How well do first-principles methods describe D023-ZrGa3 (I4/mmm)?

### Lattice constant c
| source | value | notes |
|---|---|---|
| PBE | 17.57 Å | calculated |
| r2SCAN | 17.44 Å | calculated |
| PBEsol | 17.32 Å | calculated |
| expt. | 17.439 Å | D023 |
| expt. | 17.461 Å | tetragonal |

### Lattice constant a
| source | value | notes |
|---|---|---|
| PBEsol | 3.93 Å | calculated |
| PBE | 3.99 Å | calculated |
| r2SCAN | 3.953 Å | calculated |
| expt. | 3.96 Å | D023 |